DFT-r2SCAN gives neutral Ag on the Te site (site 1 of 2) in tetragonal AgLa5Te8 [I-4] (simulation box of 28 atoms) an average outward displacement of the defect's nearest neighbors of -0.155 Å and a maximum host-atom displacement Δr_max of 1.333 Å.
DFT-HSE06 predicts that a neutral Si vacancy defect in tetragonal CuGaSe4Si [I-4] (35-atom supercell, referenced to the pure elements) (remark: doubtful: it includes the strain energy of another functional's geometry) has an energy of formation of 2.70 eV.
DFT-r2SCAN predicts that a (11-20)-oriented hexagonal ordered Sc2Ga0.5Al0.5N surface [P-6m2] (4.8 Å slab) has a WF of 3.19 eV.
DFT-r2SCAN predicts that monoclinic F2H2OV2 [C2/c] has a Debye temperature from elastic wave velocities of 515.9 K.
r2SCAN+rVV10 gives a (110)-oriented orthorhombic CoGe4Mo surface [Pmc2_1] (9.5 Å slab) (remark: doubtful: it includes the strain energy of another functional's geometry) a surface energy of 1.46 J/m2.
DFT-r2SCAN gives a (100)-oriented tetragonal Fe8Pt surface [I4/mmm] (17.1 Å slab) a magnetic moment of 2.51 μ_B/atom.
BEEF-vdW predicts that a (100)-oriented tetragonal NSc3Si surface [P4/mbm] (6.0 Å slab) has a density of electronic states g(E) within roughly 0.2 eV on either side of the Fermi level of 1.217 states/eV per atom.
AM05 predicts that a (100)-oriented monoclinic BaO3PtSr surface [C2/m] (6.5 Å slab) has an ionization potential of 1.64 eV.
rVV10 gives a two-dimensional crystal of orthorhombic AlInS3 [Cmc2_1] (2-layer) an ionization potential of 6.91 eV.
DFT-r2SCAN gives the (10-10) surface of Nb2RuCo3 [P63/mmc] (12.4 Å film) a ⟨dNN⟩ of 2.474 Å, a slab thickness between the outermost nuclei of 10.99 Å and a shortest interatomic distance of 2.180 Å.
r2SCAN+SOC gives hexagonal AlMgY [P-62m] a density of electronic states g(E) within roughly 0.2 eV on either side of the Fermi level of 0.220 states/eV per atom.
MS-B86bl gives B20 AlPd a density of electronic states g(E) within roughly 0.4 eV on either side of the Fermi level of 0.280 states/eV per atom.
DFT-HSE06 gives neutral Pd on the Pt site in rhombohedral Cu3Pd3Pt [R-3] (simulation box of 28 atoms) a density of electronic states g(E) within roughly 0.4 eV on either side of the Fermi level of 0.557 states/eV per atom.
LDA+U predicts that rhombohedral CrIn2O6Sc [R3] has a magnetic moment of 0.30 μ_B/atom.
SG4 gives monoclinic N2SSeSr5 [Cm] a hole effective mass mh* harmonically averaged over directions of 1.784 m₀ and a Sr5N2S2–Sr5N2Se2 mixing energy (C2/m endmembers as reference) of 2.092 meV/atom.
DFT-r2SCAN gives F on the N site in tetragonal CaNRh [P4/mmm] (on 1 of 8 sublattice sites) a lattice constant a of 3.585 Å, a unit-cell edge length c of 3.788 Å, a ⟨dNN⟩ (dopant site, 2-fold coordination) of 2.037 Å and a relative variation of the volume per atom of 0.899 %.